| formula | symmetry | case | method | remark | result |
|---|---|---|---|---|---|
| MnPt5 | Cmmm | - | Meep, on r²SCAN | - | wire-grid PER at 248 nm 19.0 dB; WGP transmission T (λ = 248 nm) 45 % |
| Cu2MgSnTe4 | I-42m | - | Meep, on r²SCAN with the gap of HSE06 | - | wire-grid PER at 248 nm 38.0 dB; WGP transmission T (λ = 248 nm) 43 % |
| AgYSi | P-62m | - | Meep, on r²SCAN | - | wire-grid PER at 248 nm 24.4 dB; WGP transmission T (λ = 248 nm) 45 % |
| cubic TiSrO3 | - | - | Meep, on r²SCAN+U with the gap of HSE06 | - | wire-grid PER at 248 nm 21.7 dB; WGP transmission T (λ = 248 nm) 49 % |
| Sn6V6Gd | P6/mmm | - | Meep, on r²SCAN | - | wire-grid PER at 248 nm 33.2 dB; WGP transmission T (λ = 248 nm) 48 % |
| VBa3O6 | Cmc2_1 | - | Meep, on r²SCAN with the gap of HSE06 | - | wire-grid PER at 248 nm 4.0 dB; WGP transmission T (λ = 248 nm) 85 % |
| Sn3Mn | P-1 | - | Meep, on r²SCAN | - | wire-grid PER at 248 nm 22.5 dB; WGP transmission T (λ = 248 nm) 55 % |
| ε-Al8Fe5 | - | - | Meep, on r²SCAN | - | wire-grid PER at 248 nm 33.7 dB; WGP transmission T (λ = 248 nm) 48 % |
| Zr4MgN5 | I4/m | - | Meep, on r²SCAN | - | wire-grid PER at 248 nm 21.3 dB; WGP transmission T (λ = 248 nm) 52 % |
| ZnNiY | P-62m | - | Meep, on r²SCAN | - | wire-grid PER at 248 nm 19.5 dB; WGP transmission T (λ = 248 nm) 43 % |
| Pb2Ga7 | P-31m | gap: HSE06, wavelength: 248, period: 100, width: 30, height: 150 | an index that was given by hand | with an index that was given by hand | wire-grid PER at 248 nm 17.6 dB; WGP transmission T (λ = 248 nm) 66 %; n_film(248 nm) 0.19; film extinction coefficient at 248 nm 2.82 |
| VHfBr6 | R3 | - | Meep, on r²SCAN+U with the gap of HSE06 | - | wire-grid PER at 248 nm 18.9 dB; WGP transmission T (λ = 248 nm) 55 % |